DFT results

- Mn at the Σ3 (110) twist grain boundary in bcc Mo, one solute atom per 0.84 nm²: r2SCAN meta-GGA (remark: this method missed its lab check) impurity segregation energy from substitutional solution in bulk molybdenum, energetically most favourable site (negative if bound) -0.06 eV